Si(100)-(2×1) with coadsorbed OH and H (one pair per dimer, all OH along one edge of the dimer row), band of the antisymmetric deformation of CH3 bonded to N (the higher in wavenumber of 2 such; 3 modes per cell) at the reacting site after the step O-H* + Hf(NEtMe)4 → O-Hf(NEtMe)3* + HNEtMe, 1.2 nm² surface cell; rev-vdW-DF2 (remark: the product may have lower forms); harmonic vibrational frequency (intensity-weighted average): 1457 1/cm
hydroxylated m-HfO2(-111) with 2.3 terminal and 2.3 bridging OH groups per nm², band of the O-H stretch of hydrogen-bonded OH bonded to two Hf (the highest in wavenumber of 3 such; one mode per cell) at the reacting site after the step (O)2HfCl2* + H2O → (O)2HfCl(OH)* + HCl (earlier: HfCl4 binds at O-H and loses Cl as HCl, then the grafted group loses Cl as HCl to another O-H), 1.3 nm² surface cell; r2SCAN+rVV10 (remark: such values missed their lab check in r2SCAN+rVV10; the product may have lower forms); harmonic wavenumber: 3641 1/cm; harmonic wavenumber after deuteration (H → D): 2650 1/cm